Relaxed structures from a DFT study of CH3 adsorbed on Al/Ni-terminated NiAl(110) precovered with 22.4 Ni per nm²

They can include metastable forms and reference structures, such as a clean host or a free molecule. Learned potentials proposed many of the starting structures, and made any amorphous part.

A slab (Al32CH3Ni53, net moment 6.1 μB), relaxed in rev-vdW-DF2 with the first 32 atoms held:
89
Lattice="9.9787 0 0 -3.3262 9.408 0 0 0 25" pbc="T T F"
Ni 0 0 6
Al 2.495 0 6
Ni 4.989 0 6
Al 7.484 0 6
Al -0.832 2.352 6
Ni 1.663 2.352 6
Al 4.158 2.352 6
Ni 6.652 2.352 6
Ni -1.663 4.704 6
Al 0.832 4.704 6
Ni 3.326 4.704 6
Al 5.821 4.704 6
Al -2.495 7.056 6
Ni 0 7.056 6
Al 2.495 7.056 6
Ni 4.989 7.056 6
Al 0.832 1.176 8.037
Ni 3.326 1.176 8.037
Al 5.821 1.176 8.037
Ni 8.316 1.176 8.037
Ni 0 3.528 8.037
Al 2.495 3.528 8.037
Ni 4.989 3.528 8.037
Al 7.484 3.528 8.037
Al -0.832 5.88 8.037
Ni 1.663 5.88 8.037
Al 4.158 5.88 8.037
Ni 6.653 5.88 8.037
Ni -1.663 8.232 8.037
Al 0.832 8.232 8.037
Ni 3.326 8.232 8.037
Al 5.821 8.232 8.037
Ni 0.002 0.015 10.019
Al 4.168 2.362 10.016
Ni 6.667 2.354 10.011
Al 5.795 4.692 10.007
Al -2.482 7.069 10.015
Al -0.831 9.374 10.009
Al 7.5 0.015 10.06
Al -0.824 2.357 10.074
Ni 1.698 2.397 10.085
Al 0.846 4.718 10.076
Ni -1.623 4.753 10.082
Al 2.478 7.023 10.105
Ni 4.942 7.018 10.091
Ni 1.646 9.342 10.089
Ni 3.316 4.689 10.21
Ni -0.004 7.035 10.207
Ni 3.356 1.13 11.863
Ni 6.607 5.891 11.86
Al 0.86 1.187 11.997
Al 5.822 1.162 12.001
Ni 5.02 3.498 11.978
Ni 0.048 3.566 12.019
Al 7.492 3.551 11.976
Ni -1.69 8.245 11.982
Al 5.82 8.226 12.012
Ni 3.356 8.254 11.996
Ni 1.643 5.818 12.087
Ni 8.337 1.198 12.179
Al 4.155 5.839 12.414
Al 0.81 8.197 12.397
Al 2.537 3.376 12.51
Al -0.988 5.855 12.507
Ni 6.542 2.493 13.873
Ni -3.138 9.336 13.892
Ni 2.328 0.707 13.993
Ni 4.404 1.579 13.996
Ni 6.556 4.774 13.971
Ni 6.701 7.008 14.006
Ni 6.271 0.204 14.124
Ni 0.539 2.279 14.101
Ni 8.626 3.607 14.057
Ni 2.667 7.267 14.062
Ni 4.779 8.313 14.145
Ni 4.483 3.822 14.28
Ni 2.467 4.975 14.294
Ni 0.561 6.337 14.255
Ni -1.2 7.842 14.27
Ni 8.386 1.256 14.629
Ni 4.632 6.075 14.731
Ni 0.881 8.727 14.707
Ni 2.547 2.793 15.092
Ni -1.521 5.661 15.169
Ni 0.484 4.285 15.408
C -0.691 4.879 16.912
H -1.683 5.372 17.1
H -0.802 3.852 17.302
H 0.06 5.447 17.483

A slab (Al32CH3Ni53, net moment 4.1 μB), relaxed in rev-vdW-DF2 with the first 32 atoms held:
89
Lattice="9.9787 0 0 -3.3262 9.408 0 0 0 25" pbc="T T F"
Ni 0 0 6
Al 2.495 0 6
Ni 4.989 0 6
Al 7.484 0 6
Al -0.832 2.352 6
Ni 1.663 2.352 6
Al 4.158 2.352 6
Ni 6.652 2.352 6
Ni -1.663 4.704 6
Al 0.832 4.704 6
Ni 3.326 4.704 6
Al 5.821 4.704 6
Al -2.495 7.056 6
Ni 0 7.056 6
Al 2.495 7.056 6
Ni 4.989 7.056 6
Al 0.832 1.176 8.037
Ni 3.326 1.176 8.037
Al 5.821 1.176 8.037
Ni 8.316 1.176 8.037
Ni 0 3.528 8.037
Al 2.495 3.528 8.037
Ni 4.989 3.528 8.037
Al 7.484 3.528 8.037
Al -0.832 5.88 8.037
Ni 1.663 5.88 8.037
Al 4.158 5.88 8.037
Ni 6.653 5.88 8.037
Ni -1.663 8.232 8.037
Al 0.832 8.232 8.037
Ni 3.326 8.232 8.037
Al 5.821 8.232 8.037
Al 4.155 2.393 9.993
Ni 6.647 2.357 9.994
Al 5.791 4.699 10.005
Al -2.444 7.079 10.035
Al -0.842 9.352 10.043
Ni 6.644 9.405 9.992
Al 7.493 0.018 10.063
Al 9.129 2.326 10.054
Ni 1.676 2.386 10.079
Ni -1.628 4.731 10.079
Al 0.847 4.718 10.114
Al 2.489 7.047 10.101
Ni 4.966 7.031 10.079
Ni 1.641 9.367 10.079
Ni 3.314 4.724 10.228
Ni 0.019 7.052 10.221
Ni 3.324 1.214 11.826
Ni 6.646 5.882 11.843
Al 0.856 1.13 11.98
Al 5.811 1.208 11.973
Ni -0.044 3.455 11.987
Ni 4.983 3.531 11.985
Al 7.451 3.526 11.985
Al 5.855 8.216 11.986
Ni 3.355 8.271 12.003
Ni 1.688 5.908 12.118
Ni 8.323 1.161 12.237
Ni -1.618 8.164 12.166
Al 2.48 3.499 12.427
Al -0.886 5.801 12.35
Al 0.863 8.386 12.447
Al 4.208 5.896 12.466
Ni 2.282 0.657 13.919
Ni 6.421 2.486 13.905
Ni 6.521 4.772 13.949
Ni -3.184 9.285 13.914
Ni 4.31 1.617 13.953
Ni 6.757 7.015 13.974
Ni 6.192 0.225 14.082
Ni 0.375 2.124 14.075
Ni 8.476 3.433 14.104
Ni 0.549 4.43 14.09
Ni 0.478 6.722 14.119
Ni 2.655 7.379 14.139
Ni 4.753 8.308 14.084
Ni 4.478 3.859 14.312
Ni 2.625 5.172 14.313
Ni 8.275 1.169 14.704
Ni 2.417 2.881 14.753
Ni -1.454 5.641 14.752
Ni 4.708 6.13 14.811
Ni -1.332 7.998 14.919
Ni 0.844 8.875 14.971
C -0.382 8.434 16.621
H 0.517 9.059 16.878
H -1.244 8.997 17.016
H -0.263 7.475 17.144

A slab (Al32CH3Ni53, net moment 6.5 μB), relaxed in rev-vdW-DF2 with the first 32 atoms held:
89
Lattice="9.9787 0 0 -3.3262 9.408 0 0 0 25" pbc="T T F"
Ni 0 0 6
Al 2.495 0 6
Ni 4.989 0 6
Al 7.484 0 6
Al -0.832 2.352 6
Ni 1.663 2.352 6
Al 4.158 2.352 6
Ni 6.652 2.352 6
Ni -1.663 4.704 6
Al 0.832 4.704 6
Ni 3.326 4.704 6
Al 5.821 4.704 6
Al -2.495 7.056 6
Ni 0 7.056 6
Al 2.495 7.056 6
Ni 4.989 7.056 6
Al 0.832 1.176 8.037
Ni 3.326 1.176 8.037
Al 5.821 1.176 8.037
Ni 8.316 1.176 8.037
Ni 0 3.528 8.037
Al 2.495 3.528 8.037
Ni 4.989 3.528 8.037
Al 7.484 3.528 8.037
Al -0.832 5.88 8.037
Ni 1.663 5.88 8.037
Al 4.158 5.88 8.037
Ni 6.653 5.88 8.037
Ni -1.663 8.232 8.037
Al 0.832 8.232 8.037
Ni 3.326 8.232 8.037
Al 5.821 8.232 8.037
Ni 9.973 0.004 10.013
Ni 6.658 2.349 10.013
Al 4.158 2.376 10.018
Al 5.799 4.696 10.018
Al -2.473 7.065 10.018
Al -0.833 9.385 10.018
Al 7.485 0.003 10.062
Ni 1.689 2.399 10.082
Al 9.145 2.35 10.062
Ni -1.628 4.745 10.082
Al 0.842 4.72 10.073
Al 2.483 7.041 10.073
Ni 4.953 7.016 10.082
Ni 1.637 9.361 10.083
Ni 3.323 4.706 10.202
Ni 0.002 7.054 10.203
Ni 3.325 1.176 11.871
Ni 6.652 5.881 11.871
Al 0.854 1.171 11.996
Al 5.798 1.184 11.996
Ni 0.013 3.547 12.004
Ni 4.989 3.529 11.995
Al 7.47 3.548 11.996
Ni 1.661 5.881 12.025
Ni -1.664 8.233 11.995
Ni 3.313 8.215 12.004
Al 5.834 8.213 11.995
Ni 8.315 1.177 12.124
Al 2.501 3.508 12.497
Al -0.858 5.879 12.502
Al 4.179 5.881 12.496
Al 0.824 8.257 12.5
Ni 6.479 2.476 13.9
Ni -3.152 9.286 13.899
Ni 2.308 0.685 13.998
Ni 4.345 1.664 13.997
Ni 6.534 4.758 13.998
Ni 6.778 7.006 13.997
Ni 6.196 0.138 14.066
Ni 0.457 2.217 14.065
Ni 8.589 3.523 14.066
Ni 0.814 4.692 14.089
Ni 2.501 7.078 14.088
Ni 4.716 8.241 14.065
Ni 4.367 3.969 14.271
Ni -1.024 7.781 14.267
Ni 8.316 1.178 14.556
Ni 2.449 2.917 14.866
Ni -1.395 5.631 14.881
Ni 4.721 6.129 14.864
Ni 0.88 8.848 14.879
Ni 2.64 5.192 15.551
Ni 0.693 6.568 15.577
C 1.728 5.859 17.182
H 0.814 6.481 17.441
H 2.579 6.389 17.639
H 1.553 4.88 17.658

A slab (Al32CH3Ni53, net moment 4.1 μB), relaxed in rev-vdW-DF2 with the first 32 atoms held:
89
Lattice="9.9787 0 0 -3.3262 9.408 0 0 0 25" pbc="T T F"
Ni 0 0 6
Al 2.495 0 6
Ni 4.989 0 6
Al 7.484 0 6
Al -0.832 2.352 6
Ni 1.663 2.352 6
Al 4.158 2.352 6
Ni 6.652 2.352 6
Ni -1.663 4.704 6
Al 0.832 4.704 6
Ni 3.326 4.704 6
Al 5.821 4.704 6
Al -2.495 7.056 6
Ni 0 7.056 6
Al 2.495 7.056 6
Ni 4.989 7.056 6
Al 0.832 1.176 8.037
Ni 3.326 1.176 8.037
Al 5.821 1.176 8.037
Ni 8.316 1.176 8.037
Ni 0 3.528 8.037
Al 2.495 3.528 8.037
Ni 4.989 3.528 8.037
Al 7.484 3.528 8.037
Al -0.832 5.88 8.037
Ni 1.663 5.88 8.037
Al 4.158 5.88 8.037
Ni 6.653 5.88 8.037
Ni -1.663 8.232 8.037
Al 0.832 8.232 8.037
Ni 3.326 8.232 8.037
Al 5.821 8.232 8.037
Ni 6.653 2.343 9.992
Al 4.163 2.407 10.035
Al 5.771 4.676 10.043
Al -2.455 7.067 9.993
Ni -3.32 9.405 9.994
Al -0.827 9.378 10.005
Al 7.497 0.015 10.063
Al 9.129 2.326 10.054
Ni 1.677 2.394 10.079
Ni -1.635 4.727 10.079
Al 0.84 4.723 10.114
Al 2.488 7.048 10.101
Ni 4.958 7.021 10.079
Ni 1.647 9.378 10.079
Ni 3.317 4.721 10.221
Ni 0.023 7.051 10.228
Ni 3.331 1.17 11.843
Ni 6.69 5.89 11.825
Al 0.84 1.144 11.985
Al 5.795 1.203 11.986
Ni -0.054 3.462 11.986
Al 7.433 3.536 11.98
Ni -1.658 8.227 11.985
Al 5.854 8.234 11.973
Ni 3.353 8.271 12.003
Ni 1.682 5.914 12.118
Ni 8.299 1.178 12.237
Ni 4.91 3.547 12.165
Al 2.439 3.45 12.349
Al -0.853 5.856 12.426
Al 4.293 5.96 12.448
Al 0.83 8.284 12.466
Ni 2.325 0.683 13.949
Ni 6.489 2.444 13.915
Ni 6.508 4.722 13.919
Ni -3.123 9.235 13.905
Ni 4.361 1.653 13.974
Ni 6.739 6.954 13.953
Ni 6.248 0.194 14.084
Ni 0.411 2.08 14.104
Ni 8.53 3.413 14.075
Ni 0.668 4.346 14.089
Ni 2.853 5.043 14.12
Ni 2.745 7.314 14.139
Ni 4.801 8.264 14.082
Ni 0.674 6.551 14.313
Ni -1.182 7.86 14.312
Ni 8.323 1.135 14.704
Ni 2.477 2.861 14.75
Ni -1.417 5.59 14.751
Ni 0.883 8.834 14.811
Ni 4.66 3.761 14.925
Ni 4.76 6.106 14.972
C 4.762 4.798 16.625
H 4.929 5.881 16.883
H 5.639 4.261 17.021
H 3.843 4.499 17.149

A slab (Al32Ni53, net moment 7.5 μB), relaxed in rev-vdW-DF2 with the first 32 atoms held:
85
Lattice="9.9787 0 0 -3.3262 9.408 0 0 0 25" pbc="T T F"
Ni 0 0 6
Al 2.495 0 6
Ni 4.989 0 6
Al 7.484 0 6
Al -0.832 2.352 6
Ni 1.663 2.352 6
Al 4.158 2.352 6
Ni 6.652 2.352 6
Ni -1.663 4.704 6
Al 0.832 4.704 6
Ni 3.326 4.704 6
Al 5.821 4.704 6
Al -2.495 7.056 6
Ni 0 7.056 6
Al 2.495 7.056 6
Ni 4.989 7.056 6
Al 0.832 1.176 8.037
Ni 3.326 1.176 8.037
Al 5.821 1.176 8.037
Ni 8.316 1.176 8.037
Ni 0 3.528 8.037
Al 2.495 3.528 8.037
Ni 4.989 3.528 8.037
Al 7.484 3.528 8.037
Al -0.832 5.88 8.037
Ni 1.663 5.88 8.037
Al 4.158 5.88 8.037
Ni 6.653 5.88 8.037
Ni -1.663 8.232 8.037
Al 0.832 8.232 8.037
Ni 3.326 8.232 8.037
Al 5.821 8.232 8.037
Ni 0.001 0.013 10.013
Al 4.169 2.365 10.011
Ni 6.668 2.355 10.013
Al 5.794 4.692 10.008
Al -2.482 7.069 10.01
Al -0.831 9.376 10.007
Al 7.498 0.017 10.063
Al -0.826 2.357 10.079
Ni 1.697 2.4 10.082
Al 0.845 4.719 10.088
Ni -1.624 4.751 10.083
Al 2.475 7.024 10.107
Ni 4.939 7.017 10.087
Ni 1.646 9.343 10.088
Ni 3.315 4.691 10.209
Ni -0.003 7.039 10.21
Ni 3.353 1.143 11.856
Ni 6.62 5.892 11.856
Al 0.858 1.185 11.985
Al 5.822 1.164 12.001
Ni 5.016 3.498 11.977
Ni 0.031 3.565 12.032
Al 7.489 3.553 11.985
Ni -1.694 8.243 11.976
Al 5.815 8.225 12.001
Ni 3.346 8.254 12
Ni 1.635 5.835 12.101
Ni 8.334 1.197 12.199
Al 4.159 5.845 12.408
Al 0.804 8.218 12.415
Al 2.529 3.388 12.507
Al -0.968 5.862 12.507
Ni 6.535 2.486 13.88
Ni -3.152 9.337 13.88
Ni 2.321 0.7 13.975
Ni 4.394 1.576 13.991
Ni 6.544 4.769 13.973
Ni 6.683 7.015 13.991
Ni 6.258 0.206 14.134
Ni 0.522 2.253 14.099
Ni 8.61 3.589 14.1
Ni 2.657 7.278 14.077
Ni 4.768 8.317 14.133
Ni 4.484 3.819 14.277
Ni 2.483 4.989 14.303
Ni 0.559 6.351 14.305
Ni -1.21 7.849 14.274
Ni 8.372 1.247 14.662
Ni 4.626 6.078 14.728
Ni 0.87 8.734 14.736
Ni 2.54 2.786 15.071
Ni -1.54 5.671 15.066
Ni 0.521 4.255 15.314
